Computed values

At the MACE-MPA-0 (machine-learned potential) level, Sc2HfCu in P4/mmm (+1% uniaxial strain along [001]) shows an E(ε) − E(0) of 0.382 meV per atom and a uniaxial stress (+ tensile, − compressive) of 0.610 GPa.